amorphous SiO2 with a surface OH density of 4.1 nm⁻², I atom (in HfI2; bonded to Hf; one of 2 alike) of the adsorbed product of the step O-H* + O-HfI3* → (O)2HfI2* + HI (earlier: HfI4 binds at O-H and loses I as HI), θ = 0.69 nm⁻²
functional: PBEsol ΔSCF on r2SCAN+rVV10 geometries
remark: not checked against measurements; one small patch, and a learned potential made the glass; the surface is metastable, as it has a lower form; the product may have lower forms
I 3d5/2 core-electron binding energy shift (ΔCEBE) relative to I bound to Hf in an isolated HfI4 molecule: -0.50 eV

bare α-Al2O3(0001), I atom (bonded to Si, and to Al of the surface) of intact adsorbed SiH2I2, coverage 0.73 per nm²
functional: PBEsol ΔSCF on r2SCAN+rVV10 geometries
remark: not checked against measurements; at best metastable, as a reacted form is lower
I 3d5/2 core-electron binding energy shift (ΔCEBE) relative to I bound to Si in an isolated SiH2I2 molecule: -1.08 eV